Calculated properties

crystal, system, theory, remark, result
Ru(acac)3* → Ru(acac)2* + acac* on H-precovered Ru(0001) (5.0 H/nm²), "1.59 nm² cell, acac: acetylacetonate", harmonic transition-state theory on rev-vdW-DF2, "this method missed its lab check on clean surfaces' barriers; the search may have missed a lower arrangement of the layer; DFT didn't follow the whole path; may be too fast, as any rise to the separated fragments isn't counted", "200 °C forward rate constant, log10(k/s⁻¹) 9.8; 300 °C forward rate constant, log10(k/s⁻¹) 10.3; 400 °C forward rate constant, log10(k/s⁻¹) 10.6"
CH3NH2* → CH3* + NH2* on Mo(110), -, harmonic transition-state theory on r2SCAN+rVV10//rev-vdW-DF2, "the same calculation in rev-vdW-DF2 missed its lab check on barriers; a lower path, on which other bonds change too, may exist; probably too high; only an estimate, as no saddle converged", "200 °C forward rate constant, log10(k/s⁻¹) -1.5; 300 °C forward rate constant, log10(k/s⁻¹) 0.9; 400 °C forward rate constant, log10(k/s⁻¹) 2.6; log10 of the backward rate constant in site⁻¹ s⁻¹ at 300 °C and unit coverages -11.6; log10 of the reactive uptake coefficient per gas-surface collision at T = 300 °C -3.8"
the reaction Al(CH3)3F* → Al(CH3)3* + F* on Rh(111), -, harmonic transition-state theory on optB88-vdW//rev-vdW-DF2, "the same calculation in rev-vdW-DF2 missed its lab check on barriers; a bond is so stretched that an adsorbate may be little more than its pieces; a pose with a barely broken bond is lower; only an estimate, as no saddle converged", "200 °C forward rate constant, log10(k/s⁻¹) 7.3; 300 °C forward rate constant, log10(k/s⁻¹) 8.1; 400 °C forward rate constant, log10(k/s⁻¹) 8.6"
CO* → C* + O* on C-precovered Ir(111) (3.9 C atoms/nm²), cell cross-section 1.03 nm^2, harmonic transition-state theory on optB88-vdW//rev-vdW-DF2, "the same calculation in rev-vdW-DF2 missed its lab check on clean surfaces' barriers; the barrier may be too high, as the path starts above the reactants' lowest state; the search may have missed a lower arrangement of the layer", "200 °C forward rate constant, log10(k/s⁻¹) -29.2; 300 °C forward rate constant, log10(k/s⁻¹) -22.0; 400 °C forward rate constant, log10(k/s⁻¹) -16.9; log10 of the backward rate constant in site⁻¹ s⁻¹ at 300 °C and unit coverages -0.1; log10(s_r) at 300 °C, with s_r the reactive sticking coefficient without blocking by the layer -21.1"